Calculated properties

r2SCAN+rVV10 run on VSiW (I4mm) finished: E_f = -0.2 eV per atom
GGA-PBEsol run on AuCu4InSn2 (Pmm2) finished: E_f = 0.0 eV per atom
r2SCAN meta-GGA run on TaZnRhAl (F-43m) finished: E_f = -0.4 eV per atom
vdW-DF-cx run on CuHgGaTe3 (Cm) finished: E_f = -0.1 eV per atom